Simulation summary

| compound | system | theory | remark | log10 of the rate constant of the reaction from the adsorbed state in s⁻¹ (250 °C) |
|---|---|---|---|---|
| amorphous SiO2 with 4.1 OH per 100 Å² of surface | reaction [C8H11O2Si]* + Ru(tmm)(CO)3 → [C8H11O2Si]Ru(tmm)(CO)2* + CO (Ru(tmm)(CO)3 = tricarbonyl(trimethylenemethane)ruthenium) at a full inhibitor layer of trimethoxy(phenyl)silane (bound by SiPh(OMe)3 + H* → SiC8H11O2* + CH4O; 2.1 per nm²), less one molecule per cell,, 1.45 nm² cell, gas at 10 Pa | transition-state theory on rev-vdW-DF2//r2SCAN+rVV10 | not checked against measurements; an unconfirmed saddle; one patch of a glass that a learned potential made; the reference layer relaxed to a lower form; the slab has a lower form; with estimated vibrations | -10.2 |